First-principles data

r2SCAN meta-GGA predicts that a Ga atom (bonded to 5 O; 3.58 Å from the defect) at an O vacancy holding two H (charge +2; as one H on metal and a hydroxyl; the missing O was bonded to 2 In and 2 Zn; nearest metals Zn at 1.7 Å, Zn at 1.9 Å, In at 2.9 Å, In at 3.4 Å and Ga at 3.5 Å) in amorphous InGaZnO4 (cooled at 270 K/ps) (remark: such values missed their lab check; a learned potential made the glass; includes a lasting rearrangement of the glass) has a ⁷¹Ga quadrupole coupling C_Q (eQV_zz/h) of 22.5 MHz and a quadrupolar asymmetry parameter ηQ of 0.67.